Calculations on ordered Sr2Zn0.5Cd0.5Ge2OS6 [P-4, tetragonal] with SevenNet-0 (machine-learned potential) yield an average volume per atom of 24 Å3/atom.